Calculated properties

[HSE06 ΔSCF on r2SCAN+rVV10 geometries] bare m-HfO2(-111) surface, surface Hf atom (bonded to 6 O, and to N of the adsorbate; 1.1 Å below the adsorbate-free surface's top heavy atom) beside intact adsorbed NH3, areal coverage of 0.76 per square nanometer (remark: its lab check passed, but had no case like this; its calibration, in a metal, may not carry over; less sure for a transition metal in a compound): core-level Hf 4f7/2 binding energy (from the vacuum level of the adsorbate-free surface, calibrated to one measured line) = 21.80 eV
[r2SCAN + Landauer transport] (10-12) twin boundary of TaN with the WC structure (remark: this method missed its lab check on pure metals' clean boundaries; sensitive to the cell, as the crystal has few channels): specific resistance = 148 fΩ m², mean electron reflection probability = 79.7 %, Landauer conductance per area = 0.005385 ×10¹⁵ S/m²